First-principles data

* moganite (SiO2): r²SCAN shortest center-to-vertex distance in the O coordination polyhedron 1.611 Å, longest O bond length in the first coordination shell 1.622 Å
* WCaO4 [I41/a, #88], (100) plane strained biaxially by +2%: PBEsol calculated E_gap 3.89 eV
* Sn2Mn3S2 [R-3m, #166]: SCAN (remark: doubtful: it relaxed to a cell whose proportions differ from the given one's by over 8%) calculated E_gap 0.00 eV
* C6F4S4 [P21/c, #14]: rVV10 directionally averaged hole effective mass (harmonic mean) 1.878 m_0
* HfSn3S6Se2 [P3m1]: HSE06+D3 calculated E_gap 1.21 eV
* Al2In3P5 [C2/m, #12]: PET-OMat-S (machine-learned potential) G_Hill 38.55 GPa, polycrystalline Young's modulus (Hill) 99.75 GPa, isotropic Poisson ratio (VRH) 0.294, longitudinal wave speed c_L in a polycrystal 5.244 km s⁻¹, aggregate shear-wave velocity V_S 2.834 km s⁻¹, Debye temperature Θ_D from the average sound velocity 352.1 K
* KNCO [R3m, #160]: QSGW calculated E_gap 8.77 eV
* C14H20AuF12N2O2 [P2/c, #13]: HSE06+D3(BJ) (remark: doubtful: the cells may be in different spin or electronic states, so their differences needn't come from the stated change) calculated E_gap 0.00 eV
* Ru4CuNi [P3m1]: r²SCAN ρ_calc 11.31 g/cm³, average nearest-neighbor distance ⟨d_NN⟩ 2.573 Å, lattice parameter a 2.665 Å, lattice parameter c 12.57 Å, Cu-site bond length averaged over the 12 nearest neighbours 2.655 Å
* TaHfCrC3 [Imm2, #44]: mBEEF magnetic moment 0.44 μB/atom
* CuAg2PO4 [P1, #1], ε = +1.6% along [001], all other strain components zero: HSE06 calculated E_gap 1.74 eV
* HgCdBeSe3 [P3m1, #156], (0001) plane strained biaxially by +1%: ωB97X calculated direct gap E_g,dir 5.594 eV